First-principles data

DFT (r2SCAN) gives ZrNbSn in I4/mmm (+3% biaxial strain in the (110) plane) (remark: without LO-TO splitting) a highest optical phonon frequency at Γ of 229 cm^-1.

DFT (r2SCAN) predicts that the copper bismuth oxide CuBiO<sub>2</sub> in C2/m, monoclinic has a lowest optical phonon frequency at Γ (imaginary shown as negative) of 51.99 cm^-1.

r2SCAN+SOC gives the zirconium titanium tantalum silicide ZrTiTa<sub>2</sub>Si<sub>2</sub> in P4mm, tetragonal a mean atomic volume of 17.4 Å^3/atom.

PET-MAD-S 1.6 (machine-learned potential) predicts that rock-salt titanium carbide in Fm-3m, cubic (+2% strain applied along the [111] axis) has a lowest optical phonon frequency at Γ (imaginary shown as negative) of 455.1 cm^-1.

DFT (r2SCAN) gives ordered PbGe<sub>0.5</sub>Sn<sub>0.5</sub> in P3m1, trigonal (-1.6% isotropic strain within the (0001) plane) a cell length a of 4.541 Å, a c-axis length of 15.43 Å, a ρ of 7.303 g cm⁻³, a ⟨d<sub>NN</sub>⟩ of 2.779 Å, a minimum distance from Sn to its nearest neighbors of 2.800 Å and a d<sub>max</sub> from Sn to its first coordination shell of 2.868 Å.

HISS predicts that MoPt2-type WPt<sub>2</sub> (at a pressure of 4 GPa) (remark: without LO-TO splitting) has a highest optical phonon frequency at Γ of 205 cm^-1.

hybrid DFT (HSE06) predicts that VRh intermetallic in Cmmm, orthorhombic (+1.6% strain applied along the [001] axis) has a lowest optical phonon frequency at Γ (imaginary shown as negative) of 153.2 cm^-1.

DFT-PBEsol predicts that sodium azide in I4/mcm, tetragonal has a mean atomic volume of 12.5 Å^3/atom.

vdW-DF2 gives BaCdOPo in P63mc (remark: without LO-TO splitting) a highest optical phonon frequency at Γ of 436 cm^-1.

PET-OMat-S (machine-learned potential) predicts that Rb2AuI in P4/mmm has a lowest optical phonon frequency at Γ (imaginary shown as negative) of 29.34 cm^-1.

DFT-PBEsol gives SrPt3Si2 in P6/mmm a ρ × λ parallel to the c axis of 6.707 10⁻¹⁶ Ω m², a Voigt-Reuss-Hill Poisson ratio ν<sub>VRH</sub> of 0.350, a speed of sound (longitudinal, polycrystalline) of 4.426 km/s, a transverse wave speed c<sub>T</sub> in a polycrystalline solid of 2.124 km/s and a θ<sub>D</sub> from elastic constants of 275.0 K.

hybrid DFT (HSE06) gives Ba<sub>2</sub>Cd<sub>2</sub>As<sub>2</sub>O in I4/mmm, tetragonal a mean atomic volume of 25.8 Å^3/atom.

DFT-PBEsol gives the cesium potassium iridium hydride Cs<sub>2</sub>KIrH<sub>6</sub> in Fm-3m, cubic a polycrystalline shear modulus in the Voigt-Reuss-Hill approximation of 12.84 GPa, a polycrystalline Young's modulus (Hill) of 32.89 GPa, an elastic constant C<sub>11</sub> of 38.07 GPa, an elastic constant C<sub>12</sub> of 18.43 GPa and an elastic constant C<sub>44</sub> of 15.37 GPa.

DFT (r2SCAN) predicts that the magnesium cadmium zinc selenide Mg<sub>2</sub>CdZnSe<sub>4</sub> in Amm2, orthorhombic has a static dielectric constant κ of 8.2.

hybrid DFT (HSE06) gives the zirconium niobium carbide ZrNb<sub>3</sub>C<sub>3</sub> in R3m, rhombohedral (at a pressure of 4.5 GPa) a mean atomic volume of 12.6 Å^3/atom.

hybrid DFT (HSE06) predicts that the titanium vanadium tungsten nitride Ti<sub>2</sub>VWN<sub>2</sub> in P4mm, tetragonal (using the Ti<sub>2</sub>TaWN<sub>2</sub> cell parameters) has an average DOS within approximately ±0.2 eV of the Fermi level of 0.434 states/eV per atom.

QSGW gives the barium magnesium oxide BaMg<sub>2</sub>O<sub>3</sub> in Immm, orthorhombic (at a pressure of 12 GPa) a calculated energy gap of 6.33 eV.

N12 predicts that PbCdBr<sub>2</sub>I<sub>2</sub> in C2/m, monoclinic (remark: doubtful: it includes the strain energy of another functional's geometry) has a formation enthalpy of -0.71 eV atom⁻¹.

HSE06+BSE gives the barium hafnium zirconium oxide Ba<sub>2</sub>HfZrO<sub>6</sub> in P4/mmm, tetragonal (-0.8% isotropic strain within the (001) plane) a n<sub>BSE</sub>(589 nm) of 2.229.

SevenNet-0 (machine-learned potential) predicts that the barium aluminum bismuth oxide Ba<sub>2</sub>AlBiO<sub>6</sub> in Fm-3m, cubic has a bulk modulus of 123 GPa.

DFT (r2SCAN) gives GaAl<sub>6</sub>N<sub>3</sub>As<sub>4</sub> in C2/m, monoclinic (remark: without LO-TO splitting) a highest optical phonon frequency at Γ of 858 cm^-1.

optB88-vdW predicts that TaNb2N3 in R32 has a mean atomic volume of 11.0 Å^3/atom.

hybrid DFT (HSE06) predicts that Ca<sub>2</sub>AuGa<sub>3</sub> intermetallic in Cm, monoclinic (-2.4% strain applied along the [001] axis) has an average DOS within approximately ±0.2 eV of the Fermi level of 0.289 states/eV per atom, a strain energy of 3.333 meV/atom and a uniaxial tensile stress (negative in compression) of -2.217 GPa.

PET-MAD-S 1.6 (machine-learned potential) predicts that YScInGaN<sub>4</sub> in Pm, monoclinic has a formation enthalpy of -0.98 eV atom⁻¹.

DFT (LDA) gives BaSrPd<sub>2</sub>Zn<sub>2</sub> intermetallic in P-3m1, trigonal (remark: doubtful) an average DOS within approximately ±0.2 eV of the Fermi level of 0.472 states/eV per atom.

r2SCAN+SOC predicts that LaY<sub>3</sub> intermetallic in P-6m2, hexagonal (using the LaSc<sub>3</sub> cell parameters) has an average DOS within approximately ±0.2 eV of the Fermi level of 1.481 states/eV per atom and a mean Fermi speed of 2.650 10⁵ m/s.

hybrid DFT (HSE06) gives BaMgAg in P4/nmm an average DOS within approximately ±0.4 eV of the Fermi level of 0.680 states/eV per atom and a max. Γ phonon freq. (computed cell) of 189.7 cm^-1.

r2SCAN+SOC predicts that Zr<sub>2</sub>AgZn intermetallic in P4/mmm, tetragonal has a formation enthalpy of -0.15 eV atom⁻¹.

DFT (r2SCAN) predicts that the indium lead chloride In<sub>2</sub>PbCl<sub>6</sub> in R3, rhombohedral (remark: without LO-TO splitting) has a highest optical phonon frequency at Γ of 277 cm^-1.

PET-OMAD-S+D3(BJ) (machine-learned potential) gives Sc<sub>2</sub>SSe<sub>2</sub> in R-3m, rhombohedral (remark: without LO-TO splitting) a highest optical phonon frequency at Γ of 330 cm^-1.

HSE12 predicts that MgMnPt<sub>2</sub> intermetallic in Pmmm, orthorhombic (at a pressure of 4.5 GPa) has an average DOS within approximately ±0.4 eV of the Fermi level of 0.189 states/eV per atom and a largest single-site spin moment (m<sub>max</sub>) of 4.456 Bohr magnetons.

DFT (r2SCAN) predicts that Rb<sub>2</sub>Cs<sub>2</sub>OBr<sub>2</sub> in I4/mmm, tetragonal (remark: doubtful) has an orientationally averaged effective hole mass (harmonic average) of 0.986 m₀.